First-principles data

Task: estimate the r2SCAN+rVV10 result for La4SnAsTe2 (space group P2/m, #10) (remark: metallic, and in good metals electrons carry most of the heat).
Answer: Pugh's ductility index (B/G) 1.77, speed of sound (longitudinal) 4.06 km/s, transverse wave speed cT 2.31 km/s, average sound speed v_avg 2.56 km/s, Debye temperature TD 237 K and glass limit of κ_lat 0.47 W/m-K

Task: estimate the DFT-r2SCAN result for FeCoB2 (space group Amm2, #38) (remark: metallic, and in good metals electrons carry most of the heat).
Answer: Pugh's ductility index (B/G) 1.73, speed of sound (longitudinal) 8.34 km/s, transverse wave speed cT 4.76 km/s, average sound speed v_avg 5.29 km/s, Debye temperature TD 795 K and glass limit of κ_lat 2.5 W/m-K

Task: estimate the DFT-r2SCAN result for YPt3Si (space group P4mm, #99) (remark: metallic, and in good metals electrons carry most of the heat).
Answer: Pugh's ductility index (B/G) 2.38, speed of sound (longitudinal) 4.54 km/s, transverse wave speed cT 2.36 km/s, average sound speed v_avg 2.64 km/s, Debye temperature TD 302 K and glass limit of κ_lat 0.76 W/m-K

Task: estimate the DFT-r2SCAN result for CrFe4Ir (space group F-43m, #216) (remark: metallic, and in good metals electrons carry most of the heat).
Answer: Pugh's ductility index (B/G) 1.80, speed of sound (longitudinal) 5.48 km/s, transverse wave speed cT 3.10 km/s, average sound speed v_avg 3.45 km/s, Debye temperature TD 441 K and glass limit of κ_lat 1.2 W/m-K

Task: estimate the r2SCAN+rVV10 result for C10H8CoN14 (space group C2/c).
Answer: Pugh's ductility index (B/G) 4.21, speed of sound (longitudinal) 4.24 km/s, transverse wave speed cT 1.80 km/s, average sound speed v_avg 2.04 km/s, Debye temperature TD 271 K and glass limit of κ_lat 0.87 W/m-K

Q: What does DFT-r2SCAN give for La2Cu3Au2 (space group C2/m, #12) (remark: metallic, and in good metals electrons carry most of the heat)?
A: The Pugh's ductility index (B/G) is 3.17, the speed of sound (longitudinal) is 3.42 km/s, the transverse wave speed cT is 1.61 km/s, the average sound speed v_avg is 1.82 km/s, the Debye temperature TD is 195 K and the glass limit of κ_lat is 0.48 W/m-K.

Task: estimate the DFT-r2SCAN result for Ba2Ag3AuGa4 (space group P-4m2, #115) (remark: metallic, and in good metals electrons carry most of the heat).
Answer: Pugh's ductility index (B/G) 3.71, speed of sound (longitudinal) 3.17 km/s, transverse wave speed cT 1.41 km/s, average sound speed v_avg 1.59 km/s, Debye temperature TD 166 K and glass limit of κ_lat 0.41 W/m-K

Task: estimate the DFT-r2SCAN result for Ti5CuSb2 (space group I4/mcm, #140) (remark: metallic, and in good metals electrons carry most of the heat).
Answer: Pugh's ductility index (B/G) 2.00, speed of sound (longitudinal) 5.59 km/s, transverse wave speed cT 3.06 km/s, average sound speed v_avg 3.41 km/s, Debye temperature TD 392 K and glass limit of κ_lat 0.97 W/m-K

Q: What does DFT-r2SCAN give for LaNiPtAl5 (space group Imm2, #44) (remark: metallic, and in good metals electrons carry most of the heat)?
A: The Pugh's ductility index (B/G) is 1.67, the speed of sound (longitudinal) is 5.54 km/s, the transverse wave speed cT is 3.19 km/s, the average sound speed v_avg is 3.55 km/s, the Debye temperature TD is 404 K and the glass limit of κ_lat is 0.97 W/m-K.

Q: What does DFT-r2SCAN give for Y2MnAl3 (space group R-3m, #166) (remark: metallic, and in good metals electrons carry most of the heat)?
A: The Pugh's ductility index (B/G) is 1.29, the speed of sound (longitudinal) is 6.10 km/s, the transverse wave speed cT is 3.76 km/s, the average sound speed v_avg is 4.15 km/s, the Debye temperature TD is 455 K and the glass limit of κ_lat is 1.0 W/m-K.

Q: What does r2SCAN+rVV10 give for La4Sb2AsS (space group P2/m, #10) (remark: metallic, and in good metals electrons carry most of the heat)?
A: The Pugh's ductility index (B/G) is 1.73, the speed of sound (longitudinal) is 4.40 km/s, the transverse wave speed cT is 2.51 km/s, the average sound speed v_avg is 2.79 km/s, the Debye temperature TD is 265 K and the glass limit of κ_lat is 0.53 W/m-K.

Task: estimate the r2SCAN+rVV10 result for La5Sb4S (space group I4/m, #87) (remark: metallic, and in good metals electrons carry most of the heat).
Answer: Pugh's ductility index (B/G) 1.74, speed of sound (longitudinal) 4.20 km/s, transverse wave speed cT 2.40 km/s, average sound speed v_avg 2.66 km/s, Debye temperature TD 247 K and glass limit of κ_lat 0.49 W/m-K

Q: What does r2SCAN+U+rVV10 give for potassium tetrachloroferrate(III) (space group Pnna, #52)?
A: The Pugh's ductility index (B/G) is 2.23, the speed of sound (longitudinal) is 3.13 km/s, the transverse wave speed cT is 1.66 km/s, the average sound speed v_avg is 1.86 km/s, the Debye temperature TD is 182 K and the glass limit of κ_lat is 0.39 W/m-K.

Task: estimate the DFT-r2SCAN result for TeSe3O9 (space group Cc, #9).
Answer: Pugh's ductility index (B/G) 1.13, speed of sound (longitudinal) 3.30 km/s, transverse wave speed cT 2.10 km/s, average sound speed v_avg 2.31 km/s, Debye temperature TD 279 K and glass limit of κ_lat 0.69 W/m-K

Q: What does r2SCAN+rVV10 give for La4As3P (space group Cmmm)?
A: The Pugh's ductility index (B/G) is 1.61, the speed of sound (longitudinal) is 4.81 km/s, the transverse wave speed cT is 2.81 km/s, the average sound speed v_avg is 3.11 km/s, the Debye temperature TD is 302 K and the glass limit of κ_lat is 0.61 W/m-K.

Task: estimate the DFT-r2SCAN result for Mg2GeSiN4 (space group Pmn2_1, #31).
Answer: Pugh's ductility index (B/G) 1.88, speed of sound (longitudinal) 8.81 km/s, transverse wave speed cT 4.92 km/s, average sound speed v_avg 5.47 km/s, Debye temperature TD 730 K and glass limit of κ_lat 2.1 W/m-K